Calculated properties

Q: What does PBE give for BaIrF6 (R-3m)?
A: The magnetic moment is 0.1 μ_B/atom.

Q: What does PBE give for tetragonal cesium tetrachlorogallate (CsGaCl4) (I-42m, no. 121)?
A: The magnetic moment is 0.0 μ_B/atom.

Task: estimate the r2SCAN+U result for 2H-silver ferrite.
Answer: magnetic moment 0.0 μ_B/atom

Task: estimate the r2SCAN+D4 result for triclinic S2O3Br3Cl (P-1, no. 2).
Answer: magnetic moment 0.0 μ_B/atom

Q: What does r2SCAN give for quadruple perovskite CaCu3Fe4O12 (Im-3)?
A: The magnetic moment is 0.7 μ_B/atom.

Task: estimate the r2SCAN result for tetragonal NiNaK2F6 (I4/mmm, no. 139).
Answer: magnetic moment 0.1 μ_B/atom

Q: What does PBE give for Y3As2 (P4/mbm)?
A: The magnetic moment is 0.0 μ_B/atom.

Q: What does HSEsol give for cubic NaKCsSb (F-43m, no. 216)?
A: The magnetic moment is 0.0 μ_B/atom.